Calculated properties

the Ru vacancy at the Al-terminated Ru₂Al₃(101) surface (Os₂Al₃ structure) (unreconstructed surface, lowest-energy termination) was studied in RPBE (remark: the same calculation in r2SCAN missed its lab check on pure metals' adatoms; its lowest form is Al vacancy plus Al on Ru's site; this ideal face wouldn't be stable in equilibrium; uses lower magnetic states in which it wasn't relaxed), where its Em∥, migration barrier in the [010] direction equals 1.45 eV, its diffusion activation energy Q = E_f + Em along [010], stoichiometric crystal at 300 °C equals 2.44 eV and its transition-state energy above the lowest-lying metastable state on the migration path along [010] equals 1.41 eV.
Within DFT (r2SCAN), N occupying one O lattice site in an orthorhombic-phase Hf₀.₅Zr₀.₅O₂ stack with W(001) contacts on both sides (distance to the outermost electrode plane 1.9 Å, interface 1, neighbours: 2 Hf, 1 W, sheet density 7.5×10¹³ cm⁻²) (remark: one site in one model; not checked against measurements) is found to have an E_f at the electrode's EF (N₂ and O₂ molecule references) of 2.76 eV.
a 3-atom Mo cluster on bare CoSi2(111), ending in a Si-Co-Si trilayer (lowest form found, unreacted with the surface) was studied in RPBE (remark: the same calculation in r2SCAN+rVV10 missed its lab check; a much lower form may have been missed; rests on an intact structure that is metastable against reacting with the surface), where its island binding energy per atom with respect to well-separated adatoms (> 0 if bound) equals -1.01 eV, its E_detach (one atom to an isolated adatom) equals -1.31 eV, its E/atom above the bulk metal equals 1.17 eV and its per-atom atomization energy of the supported cluster, to free atoms and the bare surface equals 4.48 eV.
P trapped at a vacancy in Mo (Im-3m) (P next to 14 Mo) was studied in DFT (r2SCAN) (remark: rough, from a coarse k-mesh), where its relaxation volume ΔV_rel equals -5.4 Å3.